Formula & Symmetry & Case & Method & Result \\
\hline
CrSnSe2 & R-3m & - & r2SCAN meta-GGA & states at Fermi level with spin-orbit coupling 0.29 per eV per atom \\
hexagonal NiNbP$_{2}$ & P6$_{3}$/mmc & - & r2SCAN meta-GGA & nearest neighbours (Ni–P) 2.30 Å; nearest neighbours (Nb–P) 2.54 Å \\
tetragonal Mg$_{3}$La$_{2}$Sr & P4/mmm & - & r2SCAN meta-GGA & wavelength (dip in reflectance) 440 nm; reflectance (dip in reflectance) 52 % \\
monoclinic tungsten diphosphide & C2/m & - & r2SCAN meta-GGA & plasma frequency 2.83 eV; rms Fermi velocity 4.27 ×10⁵ m/s; resistivity times mean free path 27.5 ×10⁻¹⁶ Ω m²; lowest plasma frequency 2.10 eV; highest plasma frequency 3.89 eV; resistivity times mean free path along best axis 15.9 ×10⁻¹⁶ Ω m² \\
triclinic C$_{14}$H$_{24}$N$_{2}$O$_{16}$S$_{2}$ & P$\bar{1}$ & - & r2SCAN + SOC & valence spin splitting 0.00 meV; valence spin splitting coefficient α 0.00 eV Å; conduction spin splitting 0.00 meV; conduction spin splitting coefficient α 0.00 eV Å \\
rhombohedral Y$_{8}$P$_{3}$SeS$_{4}$ & R$\bar{3}$m & - & r2SCAN meta-GGA & mean Bader charge (Y) 1.78 e; mean Bader charge (P) -2.06 e; mean Bader charge (Se) -1.55 e; mean Bader charge (S) -1.63 e \\
orthorhombic Ru$_{5}$Mg$_{2}$B$_{4}$ & Pbam & Ru-99 Mossbauer data & r2SCAN meta-GGA & mean isomer shift against Ru metal -0.31 mm/s \\
Ca3Au7Si4 & C2/m & - & r2SCAN meta-GGA & interband ε2 (0.5 eV) 50; interband ε2 (0.75 eV) 32; interband ε2 (1 eV) 27; interband ε2 (1.25 eV) 23; interband ε2 (1.5 eV) 18; interband ε2 (2 eV) 19 \\
monoclinic C$_{13}$H$_{16}$O$_{5}$ & C2 & - & r2SCAN+rVV10 & electrons per atom (filled shells, C 2p) 2.7; band centre from the valence band top (filled shells, C 2p) -5.07 eV; electrons per atom (filled shells, H 1s) 0.7; band centre from the valence band top (filled shells, H 1s) -5.62 eV; electrons per atom (filled shells, O 2p) 4.6; band centre from the valence band top (filled shells, O 2p) -3.80 eV \\
orthorhombic AuLaGe$_{3}$ & Cmcm & - & r2SCAN meta-GGA & colour CIELAB (L*) 83; colour CIELAB (a*) 3; colour CIELAB (b*) 1; colour CIELAB (C*) 3 \\
Ti2SbS & R3m & - & r2SCAN meta-GGA & interband ε2 (3 eV) 15; interband ε2 (5 eV) 7.4 \\
L12 Co$_{3}$Ti & - & - & r2SCAN meta-GGA & mean Bader basin volume (Ti) 8.8 Å³; mean Bader basin volume (Co) 12.4 Å³ \\
Eu2Os3B5 & C2 & - & r2SCAN meta-GGA & absorption of a small sphere in water (400 to 700 nm) 12 μm²/μm³; absorption of a small sphere in water (700 to 1350 nm) 5.7 μm²/μm³ \\
monoclinic Be$_{2}$PH & Pm & - & r2SCAN meta-GGA & r2SCAN gap without the coupling 2.65 eV \\
trigonal Fe$_{5}$Si & P$\bar{3}$m1 & - & r2SCAN meta-GGA & shear modulus 49.0 GPa; Young's modulus 135 GPa; Poisson ratio 0.37; density 7.42 g/cm³; hydrostatic bulk modulus 177 GPa; universal anisotropy index 19 \\
hexagonal GaAuHf$_{4}$C$_{2}$ & P$\bar{6}$m2 & - & r2SCAN meta-GGA & volume 16.3 Å³/atom \\